- diamond(001)-2×1-H, neutral As atom on C's site, 1.01 nm² supercell: r²SCAN+rVV10 (remark: a carrier lies partly on the slab's underside; includes a rearrangement of the surface) Bader charge of the As atom in the top atomic layer 0.89 e, Bader charge of As in the first subsurface layer 0.89 e, Bader charge of the As atom (in the top atomic layer, without that site's H) 0.77 e